Computed values

* pristine TiC(100), ordered monolayer of the thiol C6H6S (R-SH → RS* + ½ H2, R = phenyl), 3.06 molecules per nm², 2 per cell: rev-vdW-DF2 (remark: this kind of calculation missed its lab check) SAM thickness (uncoated surface's top atom to molecules' top atom, H atoms excluded) 4.5 angstrom
* bare La2O3(0001) in its hexagonal polymorph, ordered monolayer of the amine C10H6F17N (R-NH2 → RNH2*, R = 1H,1H,2H,2H-perfluorodecyl), 2.99 molecules per nm², 2 per cell: rev-vdW-DF2 (remark: this kind of calculation missed its lab check) SAM thickness (uncoated surface's top atom to molecules' top atom, H atoms excluded) 12.2 angstrom
* bare Rh(111), ordered monolayer of the thiol C11H22S (R-SH → RS* + ½ H2, R = undec-10-enyl), 4.6 molecules per nm², 2 per cell: rev-vdW-DF2 (remark: this kind of calculation missed its lab check) SAM thickness (uncoated surface's top atom to molecules' top atom, H atoms excluded) 13.1 angstrom
* rutile SnO2, clean (110) surface, ordered monolayer of the amine C12H27N (R-NH2 → RNH2*, R = dodecyl), 2.33 molecules per nm², 1 per cell: rev-vdW-DF2 (remark: this kind of calculation missed its lab check; sensitive to the slab's thickness) SAM thickness (uncoated surface's top atom to molecules' top atom, H atoms excluded) 6.9 angstrom